Calculations on a vanadium substitutional on Sn in rutile SnO$_{2}$ (net spin 0 μB at charge +1 and 1 μB at charge 0) with HISS + one-dimensional multiphonon theory with HSE06 coupling (remark: other routes probably dominate; such values missed their lab check badly, and real capture can be far faster) yield a σ$_{p}$ (direct multiphonon, 300 K, q = 0) of 1.4e-17 cm². With HSE06 + one-dimensional multiphonon theory, we obtain for the S$_\text{C}$-v$_\text{C}$ complex in 4H-SiC (on the hexagonal site of C and the quasi-cubic site of C, net spin 0 μB at charge +2 and 1 μB at charge +1) (remark: from an extrapolated curve; other routes probably dominate; such values missed their lab check badly, and real capture can be far faster) a direct multiphonon-emission cross section for conduction-band electron capture at 300 K, q = +2 of 3.7e-18 cm², a direct multiphonon-emission cross section for conduction-band electron capture at 150 K, q = +2 of 2.1e-18 cm², a direct multiphonon-emission cross section for conduction-band electron capture at 450 K, q = +2 of 7.9e-18 cm², a C$_{n}$ (300 K, direct multiphonon capture, defect charge q = +2 before capture) of 7.4e-11 cm³/s and an E$_{a}$ of the electron capture cross section around 300 K, defect initially in charge state +2 of 0.04 eV. With r2SCAN + one-dimensional multiphonon theory with HSE06 coupling, we obtain for H$_\text{i}$ in zinc-blende GaP [#216] (net spin 1 μB at charge 0 and 0 μB at charge -1, in a metastable form at charge 0) (remark: one charge is never the lowest (negative U); the carrier changes its orbital on the way; from an extrapolated curve; near or past the s-wave limit, so it only shows fast capture; such values missed their lab check badly, and real capture can be far faster) a σ$_{p}$ (direct multiphonon, 300 K, q = -1) of 6.7e-14 cm². With DD-r2SCAN + one-dimensional multiphonon theory with HSE06 coupling, we obtain for Ag$_\text{Ti}$ in tetragonal SrTiO$_{3}$ [#140] (net spin 1 μB at charge 0 and 2 μB at charge -1) (remark: one charge is never the lowest (negative U); depends on the cell's size; may include a distortion of the host itself; from an extrapolated curve; other routes probably dominate; such values missed their lab check badly, and real capture can be far faster) a σ$_{p}$ (direct multiphonon, 300 K, q = -1) of 1.7e-15 cm². Calculations on the Mg$_\text{Ga}$-v$_\text{Ga}$ complex in α-GaN (net spin 2 μB at charge +2 and 1 μB at charge +1) with r2SCAN + one-dimensional multiphonon theory with HSE06 coupling (remark: the same atoms are lower as another defect; one charge would lose its carrier to a band; such values missed their lab check badly, and real capture can be far faster) yield a σ$_{p}$ (direct multiphonon, 300 K, q = +1) of 6e-21 cm². With HISS + one-dimensional multiphonon theory with HSE06 coupling, we obtain for the B$_\text{Al}$-v$_\text{N}$ complex in wurtzite AlN (net spin 0 μB at charge +1 and 1 μB at charge 0) (remark: other routes probably dominate; such values missed their lab check badly, and real capture can be far faster) a direct multiphonon-emission cross section for conduction-band electron capture at 300 K, q = +1 of 3.7e-17 cm². Calculations on Os$_\text{Ga}$ in β-Ga$_{2}$O$_{3}$ (on the Ga site with 6 O neighbours at a mean 2.00 Å, net spin 2 μB at charge +1 and 1 μB at charge 0) with r2SCAN + one-dimensional multiphonon theory with HSE06 coupling (remark: other routes probably dominate; such values missed their lab check badly, and real capture can be far faster) yield a direct multiphonon-emission cross section for conduction-band electron capture at 300 K, q = +1 of 4e-19 cm². With HISS + one-dimensional multiphonon theory with HSE06 coupling, we obtain for Pd$_\text{Ga}$ in ZB GaAs (net spin 3 μB at charge 0 and 2 μB at charge -1) (remark: the spin is unsure; from an extrapolated curve; other routes probably dominate; such values missed their lab check badly, and real capture can be far faster) a σ$_{p}$ (direct multiphonon, 300 K, q = -1) of 3e-18 cm².